We ran RPBE at r²SCAN's lattice on Y on Hf's site next to interstitial H in monoclinic HfO2 in P21/c (charge 0, C1 symmetry) and found that its d(H–O) at the defect is 0.982 Å and its H···O distance from the defect H atom to the nearest acceptor it points toward is 1.901 Å.

When GaCl₃ adsorbate on dimerized Si₀.₅Ge₀.₅(100), 2×1 reconstruction, every dimer atom carrying exactly one H (intact molecule, surface coverage 0.82 nm^-2) is calculated with RPBE-D3//r²SCAN+rVV10 (remark: not checked against measurements; one random arrangement of the alloy; counts from the monomer, though the vapour can be largely dimers; at best metastable, as a reacted form is lower in r2SCAN+rVV10), the E_ad (negative values indicate attraction to the surface) is -0.66 eV.